Calculated properties

We ran r2SCAN with HSE06 band edges on an O vacancy in orthorhombic BaLu₂O₄ (barium lutetium oxide) (Pnma, no. 62) (site 4c at 0.07 0.25 0.57) (remark: further charges may be stable) and found that its 0–0 transition energy for hole capture starting from charge state +1 is 2.95 eV, its reorganisation energy λ for hole capture by a centre of charge +1 is 0.86 eV, its mean phonon energy ħω for hole capture at q = +1 is 44 meV, its lower bound on the electron–phonon coupling strength (Huang–Rhys S) for hole capture at defect charge +1 is 19.4, its classical NMP hole-capture barrier (initial charge state +1) is 1.28 eV and its photoluminescence peak energy for radiative recombination of a valence-band hole with the defect in charge state +1 is 2.09 eV.
We ran r2SCAN with HSE06 band edges on an O vacancy in orthorhombic calcium scandate (Cmcm, no. 63) (site 4c at 0 0.45 0.25) (remark: further charges may be stable) and found that its 0–0 transition energy for hole capture starting from charge state +1 is 2.98 eV, its reorganisation energy λ for hole capture by a centre of charge +1 is 0.89 eV, its mean phonon energy ħω for hole capture at q = +1 is 56 meV, its lower bound on the electron–phonon coupling strength (Huang–Rhys S) for hole capture at defect charge +1 is 15.9, its classical NMP hole-capture barrier (initial charge state +1) is 1.23 eV and its photoluminescence peak energy for radiative recombination of a valence-band hole with the defect in charge state +1 is 2.09 eV.
We ran r2SCAN+rVV10 on ZrSe2S (P21/m) and found that its layer strain upon isolation from the bulk is 0.0 %, its bulk interlayer spacing is 9.22 Å and its shortest distance between atoms in adjacent layers is 3.82 Å.
We ran HSE06 on the (11-20) surface of SnGe7Te8 (R3m) (ending in SnGe3Te4 over Ge4Te4, from the bulk band edges) and found that its VBM depth below vacuum is 4.51 eV.